First-principles data

## Ca₂PdH₄ (I4/mmm)
TASK results
mean electron mass: 0.26 m_e

## AcBr₂I (Cmcm), +2% strain applied along the [010] axis
DFT (PBEsol) results
remark: without LO-TO splitting
top optical phonon: 145 cm-1

## HfRuI₄Br₂ (C2/m)
HSE06+D3 results
volume: 35 Å³/atom

## Na₂MgHfTe₄ (P2/m)
DFT (PBEsol) results
calculated band gap: 0.2 eV

## MgBeGe₂As₄ (I-4)
DFT (PBEsol) results
hole mass (harmonic mean over directions): 0.157 m_e
shear modulus (Hill average): 34.45 GPa
Young's modulus (Hill average): 87.88 GPa
elastic constant C11: 95.02 GPa
elastic constant C12: 49.29 GPa

## BaCaAgBi (F-43m)
DFT (PBEsol) results
energy of formation: -0.6 eV/atom

## Rb₂CrF₄ (I4/mmm)
DFT (r2SCAN) results
energy of formation: -2.9 eV/atom

## Ag₂SiSn (P4/mmm), constrained to the Ag₂GaSn lattice
DFT (r2SCAN) results
remark: doubtful
mean Fermi velocity: 11.19 10⁵ m/s

## ZnZr₆Sn (P-6m2)
PET-OMAD-S (machine-learned potential) results
volume: 21 Å³/atom

## Ga2AlPTe3 (Cm)
r²SCANh results
calculated band gap: 0.9 eV

## KInC₂O₆ (R-3), (0001) in-plane biaxial strain of -0.8%
DFT (PBEsol) results
calculated band gap: 3.5 eV

## Li2NiO2 (P-3m1)
PBE0-1/3 results
calculated band gap: 7.2 eV

## Nb₄NiRu (P2/m)
hybrid DFT (HSE06) results
remark: doubtful: the cell and its end members may not have kept one structure
energy of mixing from Nb2Ru and Nb2Ni in the I4/mmm structure: 106.2 meV/atom

## C₆H₄ClNO₂ (P1), under 1 GPa pressure
r²SCAN+D3(BJ) results
lowest optical phonon at the zone centre (negative if imaginary): 77.78 cm⁻¹

## AgAsSe (P-3m1)
hybrid DFT (HSE06) results
energy of formation: 0.0 eV/atom

## Ag₃Al₂GaSe₆ (C2)
DFT (r2SCAN) results
mean distance from Al to its 4 nearest neighbours: 2.415 Å
mean distance from Ga to its 4 nearest neighbours: 2.436 Å

## BaZnSnSi2 (I-4m2)
DFT (PBEsol) results
density of states within about 0.2 eV of the Fermi level: 0.391 states/eV per atom
Drude plasma energy (mean over directions): 4.616 eV
Drude plasma energy (in the basal plane): 5.498 eV
Drude plasma energy (along c): 1.863 eV
resistivity times mean free path, ρλ (mean over directions): 16.88 10⁻¹⁶ Ω m²
resistivity times mean free path, ρλ (in the basal plane): 12.21 10⁻¹⁶ Ω m²

## In4Al2N5As (P3m1)
PET-MAD-S 1.6 (machine-learned potential) results
elastic constant C44: 42.81 GPa
Poisson's ratio (Hill average): 0.331
Vickers hardness (empirical estimate): 7.389 GPa
longitudinal speed of sound in a polycrystal: 5.761 km/s
transverse speed of sound in a polycrystal: 2.894 km/s
elastic Debye temperature: 386.8 K

## InGa₃As₂Sb₂ (R3m)
PET-OMat-S (machine-learned potential) results
elastic constant C44: 12.07 GPa
Poisson's ratio (Hill average): 0.321
Vickers hardness (empirical estimate): 2.840 GPa
longitudinal speed of sound in a polycrystal: 3.689 km/s
transverse speed of sound in a polycrystal: 1.896 km/s
elastic Debye temperature: 207.1 K

## Al₃InSi₂O₁₀ (Pnn2)
DFT (r2SCAN) results
remark: doubtful
hole mass (harmonic mean over directions): 3.095 m_e

## PbS₂ (Pbcn)
DFT (r2SCAN) results
energy of formation: -0.4 eV/atom

## Mg2Zn3CdSe2Te4 (C2)
DFT (PBEsol) results
remark: doubtful
mean electronic relative permittivity: 7.440
long-wavelength refractive index (mean over directions): 2.728

## CaMg₂CdO₄ (Cmmm)
DFT (PBEsol) results
mean electron mass: 0.29 m_e

## PdPtAgAl (I4/mmm)
DFT (r2SCAN) results
density: 11.97 g/cm³
mean distance to the nearest neighbour: 2.644 Å
lattice constant a: 4.096 Å
lattice constant c: 14.43 Å
mean distance from the Al site to its 12 nearest neighbours: 2.682 Å

## Cd2AuZn3 (R-3m)
LAK results
density of states within about 0.2 eV of the Fermi level: 0.238 states/eV per atom

## MgAl₂Se₄ (Cccm)
BLYP results
remark: doubtful
hole mass (harmonic mean over directions): 0.944 m_e

## GaIn₃As₄ (P2/m)
hybrid DFT (HSE06) results
volume: 22 Å³/atom

## TiV2MoO6 (R3), -2.4% biaxial strain in the (11-20) plane
hybrid DFT (HSE06) results
remark: doubtful
net moment: 0.2 μB/atom

## GaAl₃P₂Sb₂ (R3m), strained +2.4% in shear between [11-20] and [1-100]
r²SCAN+rVV10 results
remark: doubtful: the gap is so narrow that the bands may be crossed or inverted
calculated band gap: 0.0 eV

## LiLa₂RuO₆ (C2/m)
hybrid DFT (HSE06) results
remark: not the ground state
lowest optical phonon at the zone centre (negative if imaginary): 86.90 cm⁻¹

## MoCo2 (Fd-3m)
DFT (PBEsol) results
density of states within about 0.2 eV of the Fermi level: 1.681 states/eV per atom
spin polarisation near the Fermi level: -17.58 %
shear modulus (Hill average): 138.3 GPa
Young's modulus (Hill average): 354.7 GPa
elastic constant C11: 437.3 GPa
elastic constant C12: 188.1 GPa

## pyrite-type SiN₂, -1% strain applied along the [111] axis
N12 results
volume: 7 Å³/atom